inward migration of oxygen at the Si/Ti-terminated (210) surface of TiSi, axes b < c < a, the most weakly bound atom of an adsorbed layer of 5.1 O atoms/nm² (5 per cell), with the others left on the surface, from its most stable site up to 2.15 Å deep to that 2.15 to 4.3 Å deep; BEEF-vdW on rescaled rev-vdW-DF2 geometries (remark: not checked against measurements; not the effective barrier, as the route passes a lower minimum that would trap the atom); energy of the saddle point relative to the starting site, without zero-point energy: 1.37 eV
inward diffusion of O at the Si-terminated hexagonal MoSi2(10-11) surface, the most weakly bound atom of an adsorbed layer of 5.6 O atoms/nm² (4 per cell), with the others left on the surface, from its most stable site up to 2.15 Å deep to that 2.15 to 4.3 Å deep; RPBE on rescaled rev-vdW-DF2 geometries (remark: not checked against measurements; not the effective barrier, as the route passes a lower minimum that would trap the atom); energy of the saddle point relative to the starting site, without zero-point energy: 1.55 eV